Calculated properties

Crystal	Symmetry	Theory	Shear modulus [GPa]	Young's modulus [GPa]
LiScMg2Cr4Si4	P4/nmm	r2SCAN	39	99